First-principles data

Formula, Functional, Remark, Density ρ [g/cm3], Young's modulus of elasticity [GPa], Average coordination number, Mean bond length ⟨d⟩ [Å], Energy of formation ΔE_f [eV atom⁻¹]
"amorphous Te-S-Ag (27 at.% S and 13 at.% Ag, balance Te)", r2SCAN+rVV10, a learned potential made the glass, 5.542, 24.8, 2.99, 2.724, 0.0961